DFT results

a shorted capacitor of polar (Pca21) Hf0.5Zr0.5O2 (111) between Ru(0001) electrodes, 6 cation planes thick, ordered alloy, hcp Ru strained to fit the film, abrupt single-domain model, polarization counted from cubic fluorite, with Pt in place of the metal of the electrode's first plane at its top interface, polarized toward the top interface, at the interface that the polarization points toward by r2SCAN+rVV10 (remark: not checked against measurements) -> areal density of contacts from the film's Zr to the electrode's Pt 13.3 per nm², shortest length of contacts from the film's Zr to the electrode's Pt 2.98 Å, mean length of contacts from the film's Zr to the electrode's Pt 3.30 Å